First-principles data

Compound & Symmetry & Case & Method & Result \\
\hline
MoCu$_5$ & P2/m, no. 10 & - & PBEsol & optical reflectance for 589 nm light 52.80 %; optical constant n at 589 nm 3.575; optical constant k at λ = 589 nm 3.060; optical constant n at 193 nm 1.532; optical constant k at λ = 193 nm 1.907 \\
YSc2S3 & P-3m1 & (11-20) surface, 3.7 Å film & PBEsol & surface energy γ 1.17 J/m² \\
Hf$_2$ZrC$_2$N(11$\bar{2}$0) surface & P$\bar{3}$m1, no. 164 & 9.8 Å film & HSE06 & near-Fermi-level density of states (DOS, window half-width ≈ 0.2 eV) 0.218 states/eV per atom \\
InGa$_5$Te$_4$S$_2$ & Cm, no. 8 & two-dimensional (2D) nanosheet, 2 layers & r2SCAN+D4 & calculated E$_g$ (direct) 1.636 eV \\
Ta$_2$W$_3$Mo$_2$(10$\bar{1}$1) surface & R$\bar{3}$m, no. 166 & 11.4 Å film & BLYP & electron work function 3.58 eV \\
ordered CdS₀.₂₅Se₀.₂₅Te₀.₅ & Pmm2, orthorhombic & - & PBEsol & a-axis lattice constant 4.411 Å; b 8.831 Å; c 6.197 Å \\
Zr$_3$NbC$_2$N$_2$ & P$\bar{6}$m2, no. 187 & - & r2SCAN & a-axis lattice constant 3.193 Å; c 10.93 Å; calculated density 7.200 g/cm^3; ⟨d$_{NN}$⟩ 2.278 Å; minimum nearest-neighbour distance 2.257 Å \\
RbSbO$_2$ & C2/c, no. 15 & - & PBE0 & calculated largest gap near E$_F$ 4.014 eV; calculated energy of the lowest unoccupied state relative to the highest occupied state 4.014 eV \\
Pd$_3$Cd$_4$ & Immm, no. 71 & - & PBEsol & volume 17.1 Å³/atom \\
SrNiGe$_2$(100) surface & Cmmm, no. 65 & 10.3 Å film & HSEsol & calculated E$_{gap}$ 0.00 eV \\
CaY$_2$Cu & P4/mmm, no. 123 & - & r2SCAN & near-Fermi-level density of states (DOS, window half-width ≈ 0.4 eV) 1.032 states/eV per atom \\
Zn3CdAs4O14 & P1 & - & PBEsol & volume 12.4 Å³/atom \\